Si substituting for Ni at the Σ3 (112)[1-10] symmetric tilt grain boundary in CsCl-type NiAl (1.24 solute atoms per nm²) was studied in LAK + Landauer transport (remark: the same calculation in r2SCAN missed its lab check on pure metals' clean boundaries; may not be converged), where its specific resistance added to the clean boundary's equals 0.074 fΩ m², its specific resistance equals 0.380 fΩ m², its mean electron reflection probability equals 28.4 % and its Landauer conductance per area equals 0.7482 ×10¹⁵ S/m².
a freestanding (110)-oriented nonpolar Pbcn HfO2 thin film with a thickness of 4 cation layers (indexed on a 4.9 × 5.7 × 5.2 Å cell, with 2 H2O taken up on each face per 39 Å² cell) was studied in one-shot HSE06 on r2SCAN+rVV10 orbitals and geometries (remark: this method missed its lab check; sensitive to the arrangement of H; the k-mesh can miss a band edge), where its ionisation energy (from the bulk band edge, mean of both faces) equals 8.14 eV.
an unsupported (211) nanosheet comprising 5 cationic layers of antipolar Pbca-ZrO2 (indexed on a 10.1 × 5.3 × 5.1 Å cell, in-plane lattice relaxed, with areas as cut, bare) was studied in r2SCAN+rVV10 (remark: this method missed its lab check), where its change from the bulk in the spacing between cation layers 1 and 2 (counted from the surface, mean of both faces) equals 1.5 % and its change from the bulk in the spacing between cation layers 2 and 3 (counted from the surface, mean of both faces) equals 1.2 %.
Within r2SCAN+rVV10, the etch step (*Si)2(*SiH)SiCl + HCl(g) → (*Si)(*SiH)SiCl2 + *SiH (HCl breaking the Si-Si back bond) on Si(100)-(2×1), with one H on each dimer atom (1.18 nm² cell) (remark: not checked against measurements) is found to have an adsorption energy before reaction (negative if bound) of -0.19 eV.
Within r2SCAN+rVV10 with HSE06 band edges + a hydrogenic model with r2SCAN's band mass, Ge on Al's site in In3AlAs4 (P-43m) (an ordered alloy, in the growth that favours it most, with chemical potentials relative to the elements of 0 eV for Ge and -1.1 eV for Al) (remark: not checked against measurements) is found to have a formation energy with Fermi level at valence band top (charge 0) of 0.66 eV.
Within r2SCAN on HSE06 geometries, a nitrogen monovacancy in Si2N2O (Cmc21, No. 36) (charge 0, spin 1/2, about C1 symmetry, nucleus: O with 2 Si at 1.62 to 1.63 Å, 1.62 Å from the atom with the most spin) (remark: a lower, rearranged state exists; the state is in doubt) is found to have a quadrupole coupling eQVzz/h of ¹⁷O of -4.70 MHz and a net spin on the atom (in its Voronoi cell) of 0.064 electrons.
Antisite–interstitial pair (Nb_Al + Al_i) in NbAl3 (I4/mmm, No. 139) (lowest such form found, D022 structure) was studied in RPBE + dilute-defect thermodynamics with r2SCAN vibrations (remark: not checked against measurements), where its log10 of the equilibrium concentration per lattice site at 400 °C (stoichiometric crystal) equals -39.7, its log10 of the equilibrium concentration per lattice site at 400 °C (0.2 at.% excess Al) equals -48.6 and its log10 of the equilibrium concentration per lattice site at 400 °C (0.2 at.% excess Nb) equals -32.9.
Within PBE0-D3(BJ)//ωB97X-D3(BJ), the gas-phase dissociative ionization e⁻ + NiCp(OH) → Ni(OH) + Cp⁺ + 2 e⁻ (remark: not checked against measurements) is found to have a thermochemical threshold energy at 0 K of 11.72 eV.
Within scalar-relativistic r2SCAN, the V + Bi system (two neutral atoms in free space) (lowest electronic state found, head-on collision, by centre-of-mass energy) (remark: not checked against measurements) is found to have a distance of closest approach (at 1000 eV) of 0.657 Å and a distance of closest approach (at 3000 eV) of 0.4707 Å.
An O atom (bonded to 4 Hf at 2.03 to 2.42 Å; 4.8 Å into the amorphous HfO2 from the interface) in a stack of non-crystalline HfO2 layer over a non-crystalline In3GaZn2O8 underlayer was studied in HSE06 (remark: one small model of the interface), where its intrinsic-atomic-orbital (IAO) charge of O (ground state) equals -0.77 e.
The reaction [C7H5O2]* + HfCl4 → Cl* + [C7H5O2]HfCl3 at a full inhibitor layer of benzoic acid (bound by PhCOOH + NH2* → C7H5O2* + NH3; 4.3 per nm²) on amorphous Si3N4 with surface densities of 4.3 NH2 and 4.3 NH per nm² (1.16 nm² cell) was studied in ωB97M-V//r2SCAN+rVV10 (remark: not checked against measurements; its edge-sharing tetrahedra may be unusually reactive; one patch of a glass that a learned potential made; the slab has a lower form), where its reaction energy (from the separated reactants to the adsorbed products) equals 0.44 eV and its reaction energy (from the separated reactants to the separated products) equals 0.44 eV.
An oxygen monovacancy neighboring substitutional silicon on the gallium site in ZnGaInO4 (P2/m, No. 10) (with its cations ordered, on the O site with 1 Ga + 3 In neighbours at a mean 2.15 Å, net spin 1 μB at charge +2 and 0 μB at charge +1, in a metastable form at charge +1) was studied in r2SCAN + one-dimensional multiphonon theory with HSE06 coupling (remark: one charge is never the lowest (negative U); the pair isn't bound at some charges; near or past the s-wave limit, so it only shows fast capture; such values missed their lab check badly, and real capture can be far faster), where its direct multiphonon capture cross-section at 300 K (electron capture at charge +2) equals 1.9e-13 cm².
An oxygen monovacancy neighboring substitutional boron on the silicon site in HfSiO4 (I41/amd, No. 141) (in its lowest form at each charge) was studied in HSE06 (remark: not checked against measurements), where its relaxation volume (charge +2, Fermi level at the valence band top) equals -1.2 Å³ and its relaxation volume (charge +2, Fermi level at the conduction band bottom) equals 6.7 Å³.
CH3CCC(CH3)O* dissociation to CH3C(O)CCCH2* + H* over the Ru/Si-terminated CsCl-type RuSi(110) slab was studied in harmonic transition-state theory on RPBE//rev-vdW-DF2, where its log10 of the forward rate constant in s⁻¹ (200 °C) equals 4.1, its log10 of the forward rate constant in s⁻¹ (300 °C) equals 5.6, its log10 of the forward rate constant in s⁻¹ (400 °C) equals 6.7, its log10 of the backward rate constant in s⁻¹ (300 °C, per site at unit coverages) equals 9.4 and its log10 of the reaction probability per collision from the gas (300 °C) equals -5.6.
Within B2GP-PLYP-D3(BJ)//ωB97X-D3(BJ), gaseous MoCl2(PMe3)2⁺ (quartet, cation of: dichlorobis(trimethylphosphine)molybdenum) (remark: a ground state's spin is unsure) is found to have an electronic energy of the doublet relative to the quartet of -0.06 eV.
The reaction Te (adatom) + As (top layer) → Te (top layer) + As (adatom) (an adatom's exchange into the top layer) on clean (110) face of InAs (1.57 nm² cell) was studied in transition-state theory on r2SCAN+rVV10 (remark: not checked against measurements; a lower path may exist), where its log10 of the rate constant of crossing the barrier in s⁻¹ (400 °C) equals 3.6, its log10 of the rate constant of crossing the barrier in s⁻¹ (550 °C) equals 5.2 and its log10 of the rate constant of crossing the barrier in s⁻¹ (700 °C) equals 6.4.
the aqueous equilibrium [Ni(C6H5O2)(H2O)4]⁺ ⇌ [Ni(C6H4O2)(H2O)4] + H⁺ (ligand, in any protonation state: catecholate) was studied in ωB97M-V/SMD//B3LYP-D4 with no outer waters and a literature proton hydration energy (remark: this method missed its lab check; the method's mean absolute error on like measurements is 4.1 log units; a structure keeps a stray imaginary mode), where its pKa at 25 °C equals 5.1 and its standard Gibbs energy of reaction at 25 °C equals 29.2 kJ/mol.
A free-standing (0001) nanofilm (thickness 1.07 nm) of Ru (P63/mmc, No. 194) (5 atomic layers, with 7.9 H atoms/nm² adsorbed in an ordered layer on the top face) was studied in RPBE on rescaled r2SCAN geometries (remark: not checked against measurements), where its adsorption energy per H atom (against ½ H2, negative if bound, without zero-point energy) equals -0.47 eV.
Within HSE06-D3(BJ)//r2SCAN+rVV10, the reaction La* + Hhfac(g) → La(hfac)* + H* (on O) at a top La atom (originally bonded to 6 O) on bare hexagonal La2O3(0001) (1.20 nm² cell) (remark: not checked against measurements) is found to have a reaction energy of the ligand's uptake of -2.34 eV.
Within rev-vdW-DF2, the elementary step CH3OH* + * → CH2OH* + H* on W(110) is found to have a C-H distance in the transition state (breaking bond) of 1.46 Å, a magnitude of the transition state's imaginary frequency (rigid slab) of 1010 cm-1, a net Bader charge on the adsorbate in the transition state of -0.34 e and a zero-point correction to the forward barrier of -0.16 eV.
Substitutional aluminum on the tungsten site in WN (Pm-3m, No. 221) was studied in RPBE on r2SCAN geometries (remark: not checked against measurements), where its solution energy (against bulk Al and bulk W) equals 0.68 eV.
Ruthenium at an interstitial site in zinc-blende GaAs was studied in DD-RSH-CAM (remark: a lower state may be missing; spin-orbit coupling matters here, and is left out; less sure for a partly filled d or f shell; a charge may not be stable; this method missed its lab check), where its transition level above valence band (+2/+1) equals 0.14 eV and its transition level below conduction band (+2/+1) equals 1.43 eV.
Within harmonic transition-state theory on RPBE//rev-vdW-DF2, the reaction Ir(Me-amd)(CO)* → Ir(Me-amd)* + CO* on Al/Ir-terminated IrAl(110) (Me-amd: N,N'-dimethylacetamidinate) is found to have a log10 of the forward rate constant in s⁻¹ (200 °C) of -0.2, a log10 of the forward rate constant in s⁻¹ (300 °C) of 2.1, a log10 of the forward rate constant in s⁻¹ (400 °C) of 3.7 and a log10 of the backward rate constant in s⁻¹ (300 °C, per site at unit coverages) of -2.0.
An O atom (bonded to 4 In; 3.72 Å from the defect) at interstitial H (charge -1; as a hydroxyl; nearest metals In at 2.5 Å, In at 2.7 Å, Zn at 2.8 Å, Zn at 2.8 Å and In at 2.9 Å) in amorphous In-Ga-Zn-O (In:Ga:Zn = 2:1:1) was studied in r2SCAN (remark: not checked against measurements; a learned potential made the glass; the structure isn't a minimum in HSE06; metals trap two of the electrons, and in HSE06 such forms are almost never as stable as charge +1; includes a lasting rearrangement of the glass; without the cell's charged background, about 0.2 eV higher per unit of positive charge; with the core hole its sign may differ), where its initial-state O 1s binding-energy shift (relative to its element's mean in the defect-free film) equals 0.45 eV and its initial-state O 1s binding-energy shift (relative to the same atom without the defect) equals 0.12 eV.
The band of the O-H stretch of OH bonded to two Al (the higher in wavenumber of 2 such; 3 modes per cell) at the reacting site before the step O-H* + SiMe3Cl → O-SiMe3* + HCl on hydroxylated α-Al2O3(0001) surface with 15.3 bridging OH groups per nm² (1.4 nm² cell) was studied in rev-vdW-DF2, where its mean length of the stretching bonds equals 0.968 Å.
an antiparallel bilayer of SnS2 on H-MoTe2 sliding from AbA BaC to AbA CbA stacking (sites lettered from the bottom, anions in capitals, strained to a common lattice) was studied in LDA (remark: not checked against measurements), where its peak interlayer shear stress (out of AbA BaC stacking) equals 739 MPa.
Within HSE06 on r2SCAN geometries, an O atom (bonded to 2 In and 2 Zn; 3.15 Å from the defect) at an O vacancy (charge 0; the missing O was bonded to 2 In and 2 Zn; nearest metals In at 1.7 Å, Zn at 2.2 Å, In at 2.4 Å, Zn at 2.6 Å and Zn at 3.3 Å) in amorphous InZnO_x (In/Zn = 2/1) (remark: such values missed their lab check; a learned potential made the glass) is found to have a quadrupole coupling C_Q of ¹⁷O of -2.07 MHz.
A C atom (bonded to O and 2 C; one of 6 alike) of gaseous tris(acetylacetonato)iridium (Ir(acac)3) (isolated molecule) was studied in PBEsol ΔSCF on r2SCAN+rVV10 geometries (remark: its lab check passed, but lacked some of these elements), where its core-level C 1s binding energy (from the vacuum level, calibrated to one measured line) equals 291.48 eV and its core-level C 1s binding-energy shift (relative to C bonded to 4 H in gaseous CH4) equals 0.64 eV.
The reaction Si-O + HF → Si-F + H-O of one molecule with one Si-O bond in borophosphosilicate glass (BPSG) with 3 B and 2 P atoms per 14 Si atoms (Si28B6P4O75 cell) (at one 1.6 Å bond picked for a low transition state, with the attacked Si bonded to 4 O, and the leaving O to 2 Si at an angle of 138° to the bond) was studied in transition-state theory on r2SCAN+rVV10 (remark: not checked against measurements; the glass is a bond-switching model; may be several orders of magnitude too high; the highest of 2 saddles; no tunnelling or back reaction), where its log10 of the rate constant in s⁻¹ (once the molecule is beside the bond, 25 °C) equals -0.5 and its log10 of the rate per bond in s⁻¹ (in equilibrium with the gas at 1 bar, 25 °C) equals -2.0.
H* + TaF2* → HF* + TaF* on Al-terminated Al3Ta(110) was studied in RPBE//rev-vdW-DF2 (remark: this method puts whole depositions too far uphill), where its reaction energy (each species adsorbed separately) equals 1.30 eV.
Within PBE0-D3(BJ)/SMD//B3LYP-D4 with no outer waters, [Ge(OH)4](aq) + C2H2O4 ⇌ [Ge(C2O4)(OH)2(H2O)2](aq) (ligand, in any protonation state: oxalate) (remark: not checked against measurements, and ωB97M-V/SMD's mean absolute error on binding constants is 8.1 log units) is found to have a log10 of the equilibrium constant at 25 °C of -3.5.
The intrinsic-type stacking fault on the (111) plane of ZnTe (F-43m, No. 216) (under 2% compressive biaxial strain in the plane) was studied in r2SCAN, where its expansion normal to the fault equals 0.024 Å and its step in an electron's potential energy across the fault (going towards the cation face) equals -0.025 eV.